The reaction O-H* + HfCp(NMe2)3 → O-Hf(C5H5)(NMe2)2* + HNMe2 (HfCp(NMe2)3 = (cyclopentadienyl)tris(dimethylamido)hafnium) at a full inhibitor layer of methanesulfonic acid (bound by MeSO3H + OH* → CH3SO3* + H2O; 3.4 per nm²), less one molecule per cell, on amorphous SiO2 with 4.1 OH per nm² (1.45 nm² cell) was studied in ωB97M-V//r2SCAN+rVV10 (remark: not checked against measurements; an unconfirmed saddle; one patch of a glass that a learned potential made; the slab has a lower form), where its transition-state energy (relative to the separated reactants) equals -0.57 eV, its activation barrier (from the adsorbed state) equals 0.24 eV and its shift of the transition-state energy by the inhibitor (inhibited less uninhibited surface, each at its best site) equals 1.14 eV.
The reaction HfCp(NMe2)3 → Hf(C5H5)(NMe2)2* + NMe2* (HfCp(NMe2)3 = (cyclopentadienyl)tris(dimethylamido)hafnium) at a full inhibitor layer of ethanethiol (bound by EtSH → C2H5S* + ½ H2; 6.1 per nm²) on bare tungsten(110) (simulation cell cross-section 1.48 nm²) was studied in optB88-vdW//r2SCAN+rVV10 (remark: not checked against measurements; from a constrained structure, not a true saddle), where its transition-state energy (relative to the separated reactants) equals 5.16 eV, its activation barrier (from the adsorbed state) equals 5.74 eV and its shift of the transition-state energy by the inhibitor (inhibited less uninhibited surface, each at its best site) equals 7.40 eV.